First-principles data

the gas-phase abstraction WOF4 + SiCl3 → WOF3 + SiCl3F by CCSD(T)//ωB97X-D3(BJ) (remark: the same calculation in ωB97M-V missed its lab check on transition metals' reaction enthalpies; strong spin-orbit coupling is left out) => reaction enthalpy at 298 K -108.2 kJ/mol
cubic yttrium sesquioxide, Ge–Zr defect pair (Ge_Y–Zr_Y), most stable geometry for each charge state by DD-r2SCAN (remark: not checked against measurements) => lowest principal value of the elastic dipole (positive if it expands the crystal) (charge 0) -8.1 eV, middle principal value of the elastic dipole (positive if it expands the crystal) (charge 0) -1.4 eV, highest principal value of the elastic dipole (positive if it expands the crystal) (charge 0) 0.1 eV
clean rhodium (111) surface, ordered monolayer of the sulfonic acid C18H38O3S (R-SO3H → RSO3* + ½ H2, R = octadecyl) by BEEF-vdW on rev-vdW-DF2 geometries (remark: not checked against measurements; a small difference, which magnifies errors) => reaction energy per added molecule (on going from 3.22 to 4.02 per nm², negative if favourable) -1.9 eV, reaction energy per added molecule (on going from 4.02 to 4.60 per nm², negative if favourable) 0.1 eV
amorphous In-Ga-Zn-O (In:Ga:Zn = 2:1:3), O atom (neighbours Zn at 1.97 Å (which has 4 O), In at 2.03 Å (5 O), In at 2.13 Å (6 O)), melt-quench model no. 6, without defects, 1 eV smearing, energy calibration from the experimental ZnO peak position by r2SCAN with a full core hole (remark: such values missed their lab check; a learned potential made the glass) => onset of the O K-edge absorption (where the cross-section reaches 0.25 Mb) 531.23 eV, centroid of the O K-edge absorption (over 528 to 548 eV) 538.41 eV, peak energy of the O K-edge absorption (1st of 2 peaks) 533.9 eV, peak energy of the O K-edge absorption (2nd of 2 peaks) 539.3 eV
a shorted capacitor of polar (Pca21) HfO2 (001) between Nb-ended NbN(111) electrodes, 8 cation planes thick, rock-salt NbN strained to fit the film, abrupt single-domain model, polarization counted from cubic fluorite by spin-polarized r2SCAN+rVV10 on geometries relaxed without spin (remark: the same calculation in r2SCAN+rVV10 missed its lab check; includes any change in the interface's bonding) => change in the electron barrier on polarization switching (pointing away from the electrode minus toward it) -0.86 eV
glassy InGaZnO4, O atom (bonded to 4 In; 2.67 Å from the defect) at an O vacancy with one H 2.7 Å away (charge -1; as H on metal; the missing O was bonded to 1 In and 2 Zn; the metals nearest to the vacant site are Zn at 1.2 Å, Zn at 1.8 Å, In at 2.3 Å, Ga at 2.9 Å and Ga at 2.9 Å) by r2SCAN (remark: such values missed their lab check; a learned potential made the glass; metals trap two of the electrons, and in HSE06 such forms are almost never as stable as charge +1; the sign means little, as η is near 1) => quadrupole coupling C_Q of ¹⁷O -2.63 MHz, field-gradient asymmetry η 0.93
amorphous GaZnO_x (Ga/Zn = 2/1), Ga atom (bonded to 4 O; 3.76 Å from the defect) at an O vacancy (charge 0; the missing O was bonded to 2 Ga and 1 Zn; nearest metals Ga at 1.2 Å, Ga at 1.5 Å, Zn at 2.7 Å, Ga at 3.5 Å and Zn at 3.6 Å) by r2SCAN (remark: not checked against measurements; a learned potential made the glass; includes a lasting rearrangement of the glass; with the core hole its sign may differ) => initial-state Ga 1s binding-energy shift (relative to its element's mean in the defect-free film) -0.25 eV, initial-state Ga 1s binding-energy shift (relative to the same atom without the defect) 0.10 eV
wurtzite gallium mononitride (P6_3mc), Mg–vacancy defect pair (Mg_Ga–V_Ga), spin state with total moment 1 μB for defect charge +1 and 0 μB for defect charge 0 by r2SCAN (remark: the spin is unsure; such energies were too low in their lab check) => vertical emission energy if radiative (electron capture at charge +1) 1.26 eV, vertical photoionization energy (electron release from charge 0) 2.14 eV, vertical emission energy if radiative (hole capture at charge 0) 0.22 eV, vertical photoionization energy (hole release from charge +1) 1.11 eV